Simulation summary

HSE06 hybrid DFT predicts that the WMo2Ru3(11-20) surface (space group P-6m2, #187) (thickness t = 5.5 Å) (remark: doubtful: it includes the strain energy of another functional's geometry) has a surface energy of 2.92 J/m2.
HSE06 hybrid DFT predicts that Co3Ir3Cu2Al6 (space group Pm, #6) has a net moment of 0.50 μB/atom.
MACE-MPA-0 (machine-learned potential) gives a neutral germanium antisite on the arsenic site in BaGeAs2O8 (space group C2/m, #12) (36-atom cell, chemical potentials of the pure elements) a defect formation energy of 0.14 eV.
GGA-PBEsol gives a neutral zirconium vacancy defect in ZrCo2Zn (space group Fm-3m, #225) (supercell of 32 atoms) a density of states within about 0.4 eV of the Fermi level of 0.814 states/eV per atom.
r2SCAN+rVV10 gives Ta3V8Au (space group P3m1, #156) a density of states within about 0.4 eV of the Fermi level of 0.944 states/eV per atom.
GGA-PBEsol gives IrCo2Pt (space group P4/nmm, #129) an energy of formation of 0.05 eV/atom.
HSE06 hybrid DFT predicts that a neutral indium vacancy defect in Mg6ZnIn2 (space group P-62m, #189) (27-atom cell, chemical potentials of the pure elements) (remark: doubtful: it includes the strain energy of another functional's geometry) has a defect formation energy of 1.07 eV.
MS0 predicts that an ultrathin sheet of VSnS2Se2 (space group P2/m, #10) (1L nanosheet) has a net moment of 0.14 μB/atom.
HSE06 hybrid DFT predicts that a neutral magnesium antisite on the silver site in MgAg2GeTe4 (space group I-42m, #121) (32-atom cell, chemical potentials of the pure elements) (remark: doubtful: it includes the strain energy of another functional's geometry) has a defect formation energy of -0.86 eV.
GGA-PBEsol predicts that Sn2Ge6SeS3Te4 (space group Pm, #6) has an energy of formation of -0.20 eV/atom.
PET-OMat-S (machine-learned potential) predicts that Pt5B2 (space group C2/c, #15) has a lowest optical phonon at the zone centre (negative if imaginary) of 51.86 cm⁻¹.
r2SCAN+D3(BJ) gives an ultrathin sheet of GaS2 (space group P-1, #2) (3 layers thick) a cleavage energy of 0.30 J/m2.
vdW-DF3-opt1 predicts that Hg2Zn3S4Se (space group I-4m2, #119) has a hole mass (harmonic mean over directions) of 0.141 m_e.
PBEsol+D3(BJ) predicts that cadmium-site gallium (site 5 of 7) in Cd7STe6 (space group R3m, #160) (1/21 substitution) (remark: doubtful: it includes the strain energy of another functional's geometry) has a substitution energy of 0.53 eV.
r2SCAN meta-GGA predicts that BaMg2Ag4Zn (space group R-3m, #166) has a lattice constant a of 4.654 Å and a lattice constant c of 29.02 Å.
GGA-PBEsol gives the RbNaTlBi(11-20) surface (space group R3m, #160) (thickness t = 5.3 Å) a surface energy of 0.22 J/m2.
vdW-DF-cx gives neutral interstitial hydrogen in Ca6ZrSe8 (space group Fm-3m, #225) (30-atom cell, chemical potentials of the pure elements) (remark: doubtful: it includes the strain energy of another functional's geometry) a defect formation energy of 1.66 eV.
PET-OMat-S (machine-learned potential) gives BaMgSnAs2 (space group Cmc21) an energy of formation of -0.66 eV/atom.
DFT-LDA predicts that Co7Cu (space group Imm2, #44) has a net moment of 1.35 μB/atom.
AM05 gives D019 Ti3In (space group P63/mmc, #194) a density of states within about 0.4 eV of the Fermi level of 1.274 states/eV per atom.
r2SCAN meta-GGA gives neutral interstitial barium in BaAu3Si (space group I4mm, #107) (25-atom cell, chemical potentials of the pure elements) a defect formation energy of 2.28 eV.
PET-OMat-S (machine-learned potential) gives the MoCo3(100) surface (space group Pmmn, #59) (thickness t = 8.0 Å) a surface energy of 2.54 J/m2.
GGA-PBEsol predicts that ZrNbCN (space group P3m1, #156) has a bulk modulus of 273 GPa.
WC predicts that a neutral Pd-on-Au antisite in PdAu2Ag5 (space group Pbam) (32-atom cell) has a density of states within about 0.4 eV of the Fermi level of 0.287 states/eV per atom.
HSE06 hybrid DFT gives a neutral Cu vacancy (4-fold site) in SrCu7O12 (space group Im-3) (40-atom cell) a density of states within about 0.4 eV of the Fermi level of 0.251 states/eV per atom.
rVV10 predicts that a neutral Se vacancy (site 1 of 5) in Ta2Mo2S3Se5 (space group P3m1) (48-atom cell, from the pure elements) has a defect formation energy of 2.92 eV.
GGA-PBEsol predicts that Ca substituting for Y (6-fold site) in YNi3Ga2 (space group P6/mmm) (1 in 6) has a substitution energy of 0.49 eV.
GGA-PBEsol gives RhNi4Al5 (space group P4/mmm, #123) (remark: without LO-TO splitting) a top optical phonon of 384 cm-1.
HSEsol predicts that a (110) film of MnNi2Al3 (about 8 Å thick, with In for the outermost Al) has a density of states within about 0.2 eV of the Fermi level of 0.299 states/eV per atom, a spin polarisation near the Fermi level of -13.61 % and a largest spin moment on one atom of 3.710 μB.
GGA-PBEsol gives a neutral O vacancy (next to 2 Ti) in tetragonal BaTiO3 (space group P4mm) (30-atom cell, from the pure elements) (remark: doubtful: the cell, or its vacuum, may be too small for this result) a defect formation energy of 5.49 eV.
r2SCAN+D3(BJ) gives N substituting for Se (site 1 of 5) in a sheet of Hf3TiS3Se5 (1 in 15) (remark: doubtful) a work function of 6.24 eV.
BLYP gives rhodium-site cobalt in Mg4IrRhSn2 (space group P-6m2, #187) (1/4 substitution) a density of states within about 0.4 eV of the Fermi level of 0.419 states/eV per atom.